DFT results

Co1 Cs2 O3 [No. 12] | r²SCAN+U | highest magnetic moment on any atom: 2.84 μ_B | magnetisation μ0M: 0.00 T | min(E_non-FM) − EFM: -289.4 meV per magnetic atom
F4 Na1 Ni1 [No. 36] | r²SCAN linear response | magnon bandwidth from linear-response theory: 218 meV | paramagnetic Curie temperature θp from linear-response theory: -199 K | magnon velocity from linear response: 84.7 km s⁻¹ | Néel temperature in the mean-field approximation (linear response): 301 K
BaMn2N2 [I-4m2] | r2SCAN | total magnetic moment per atom: 0.00 Bohr magnetons per atom
antimony(III) oxide fluoride (SbOF) [No. 20] | PBE | ΔEf: -1.63 eV atom⁻¹
monoclinic BIT | r2SCAN | total magnetic moment per atom: 0.00 Bohr magnetons per atom
Eu1 Ga4 H4 Sr1 [No. 164] | r2SCAN | shear elastic modulus: 48.7 GPa | Young modulus: 111 GPa
NiPtS2 [Pmmm] | r²SCAN+rVV10 | total magnetic moment per atom: 0.00 Bohr magnetons per atom
BaCu4S3 [Cmcm] | PBE | density: 5.53 g/cc | formation energy with respect to competing phases: -3 meV atom⁻¹ | cohesive energy of the solid: 3.80 eV atom⁻¹ | D(EF): 0.01 per eV per atom